Calculated properties

Crystal & Space group & Method & DOS(E$_{F}$) [per eV per atom] \\
\hline
YPt8Sb2 & C2/m & r2SCAN & 0.49 \\